Crystal & Symmetry & Case & Theory & Remark & Isotropic ¹⁷O hyperfine coupling a [MHz] & Axial ¹⁷O hyperfine coupling b (A∥ = a + 2b) [MHz] & Quadrupole coupling eQVzz/h of ¹⁷O [MHz] & Net spin on the atom (in its Voronoi cell) [electrons] \\
\hline
HfO₂ & Pca2₁ & complex of O-site F and a H interstitial defect, charge -1, spin 1/2, on the O site with 3 Hf at a mean 2.10 Å, about C1 symmetry, nucleus: O with 3 Hf at 2.07 to 2.15 Å, 2.07 Å from the atom with the most spin & DD-PBE0 on HSE06 geometries & this charge is never the stable one; the electron may be partly the host's own & -10.7 & -5.35 & 1.88 & 0.068 \\